{"formula": "cubic yttria", "sg": "Ia-3", "case": "defect pair of Al substituting for Y and Si substituting for Y, charge 0, spin 1/2, on the Y site with 6 O at a mean 2.28 Å and the Y site with 6 O at a mean 2.28 Å, about C1 symmetry, nucleus: Y with 6 O at 2.20 to 2.72 Å, with the most spin", "xc": "r²SCAN on HSE06 geometries", "remark": "hardly checked against measurements for such a metal; this charge is never the stable one; the orbital term is left out, and may be large; the isotropic part lacks core polarization", "isotropic part of the ⁸⁹Y hyperfine tensor [MHz]": -87.7, "anisotropic ⁸⁹Y hyperfine parameter b (A∥ = a + 2b) [MHz]": -4.83}